DFT results

Hg5Al2 (No. 139), under an applied pressure of 2.5 GPa
functional: DFT-LDA
reflectance R at λ = 589 nm: 87.02 %
RI at 589 nm: 1.321
extinction coefficient at 589 nm: 5.942
RI at 193 nm: 0.501
extinction coefficient at 193 nm: 1.258

ScTiPd6 (P4/mmm), +2% biaxial strain in the (001) plane
functional: OFR2
remark: doubtful
density of states within about 0.2 eV of the Fermi energy: 0.460 states/eV per atom

SeO2 (No. 41)
functional: DFT (r2SCAN)
CBM effective mass: 1.28 m_0

Zr2TaGe6 (No. 21)
functional: MACE-MPA-0 (machine-learned potential)
formation energy: -0.4 eV atom⁻¹

PdCu2Al3 (No. 123)
functional: HSE12
calculated energy band gap: 0.0 eV

C6H3I2NSe3 (No. 2)
functional: HSE06+D3(BJ)
calculated energy band gap: 0.7 eV

Ga2TeSe2 (No. 1), under biaxial strain of +2.4% in the (001) plane
functional: DFT (r2SCAN)
CBM effective mass: 0.19 m_0

Zr2Co4MgZn (Amm2)
functional: DFT (r2SCAN)
calculated energy band gap: 0.0 eV

Pt3Ni5 (No. 119)
functional: hybrid DFT (HSE06)
remark: doubtful: the cell isn't fully relaxed
density of states within about 0.2 eV of the Fermi energy: 0.364 states/eV per atom
electron spin polarization in an energy window around E_F: -40.94 %
highest spin magnetic moment among all atomic sites: 1.187 μ_B

In4Al3As6Sb (R3m)
functional: SOGGA
V/N: 26 Å^3/atom

MgCdSe2 (Cm)
functional: DFT (PBEsol)
V/N: 27 Å^3/atom

AlSb
functional: PET-OMat-S (machine-learned potential)
G_H: 28.39 GPa
Young's modulus (Voigt–Reuss–Hill average): 71.44 GPa
c11: 75.28 GPa
c12: 36.27 GPa
c44: 36.51 GPa
ν_VRH: 0.258
lab value: shear modulus = 33 GPa (polycrystal, 298 K), Young's modulus = 79.4 GPa (zincblende, isotropic polycrystal average), C11 = 89.4 GPa (cubic ZnS structure), C12 = 43.4 GPa (cubic), C44 = 41.55 GPa (sphalerite, 300 K, ultrasonic wave propagation), Poisson's ratio = 0.26 (polycrystal, 298 K)

KCdCO3H (P-6m2), on the lattice of KCdCO3F
functional: DFT (r2SCAN)
CBM effective mass: 0.36 m_0

Zn2Hf2GeO8 (No. 12)
functional: DFT (PBEsol)
CBM effective mass: 0.38 m_0

Nb2Re7 (P-3m1)
functional: rSCAN
remark: doubtful: it includes the strain energy of another functional's geometry
formation energy: 0.0 eV atom⁻¹

MgY2Ag (P4/mmm)
functional: DFT (PBEsol)
formation energy: -0.2 eV atom⁻¹

C14H24Pb2 (No. 12)
functional: DFT-LDA
remark: doubtful
CBM effective mass: 2.84 m_0

VPtSSe3 (P3m1)
functional: r2SCAN+D3(BJ)
remark: doubtful: the cell is unstable against strain in DFT
c11: 100.9 GPa
c12: 93.52 GPa
c13: 28.61 GPa
c33: 44.71 GPa
c44: 12.00 GPa

MnPtP (P4/nmm)
functional: WC
calculated energy band gap: 0.0 eV

Sr3Bi2 (R-3c)
functional: hybrid DFT (HSE06)
calculated energy band gap: 1.0 eV

Ta7Co6 μ phase, under biaxial strain of +0.5% in the (0001) plane
functional: DFT (r2SCAN)
density of states within about 0.4 eV of the Fermi energy: 0.970 states/eV per atom
E(ε) − E(0): 0.903 meV atom⁻¹
⟨σ_∥⟩ (tension positive): 2.187 GPa

Si4CSn3 (No. 25), +2% biaxial strain in (001), no Poisson relaxation
functional: hybrid DFT (HSE06)
density of states within about 0.2 eV of the Fermi energy: 0.036 states/eV per atom

thiourea (CH4N2S) phase VI (Pnma)
functional: r2SCAN+D3(BJ)
V/N: 10 Å^3/atom

CrAsS4 (No. 12), input structure: variant 2 in space group C2/m
functional: r2SCAN+rVV10
density of states within about 0.2 eV of the Fermi energy: 0.323 states/eV per atom
electron spin polarization in an energy window around E_F: 44.42 %
highest spin magnetic moment among all atomic sites: 2.631 μ_B
relative energy E_rel vs. the C2/m (form 1) polymorph: 4.400 meV atom⁻¹